Simulation summary

* MgCsRbBr3Cl [Imm2, #44]: TASK CBM effective mass 0.50 m₀
* Hg2Cd3MgSe6 [P3m1, #156]: HISS+SOC CBM effective mass 0.11 m₀
* MgBa2TeO6 [Fm-3m, #225]: OFR2 CBM effective mass 0.35 m₀
* GaClBrI [P21/m]: LDA CBM effective mass 0.42 m₀
* GaCdLiTe3 [Cm, #8]: r2SCAN (remark: doubtful) CBM effective mass 0.18 m₀
* AuCa2P [Fm-3m, #225]: vdW-DF3-opt2 CBM effective mass 0.14 m₀
* HgGa2S2Se2 [C2]: PBEsol CBM effective mass 0.14 m₀
* Rb2KCsTe2 [P-3m1, #164]: TM CBM effective mass 0.26 m₀
* Al3Ga3P4Sb2 [Pmm2, #25]: AM05 (remark: doubtful) CBM effective mass 0.32 m₀
* Bi2Al3AgTe2 [P-4m2, #115]: MGGAC CBM effective mass 0.13 m₀
* NbTaRb2S6 [Imm2, #44]: PBEsol (remark: doubtful) CBM effective mass 0.68 m₀
* ZnCd4STe4 [R3m, #160]: PBEsol CBM effective mass 0.06 m₀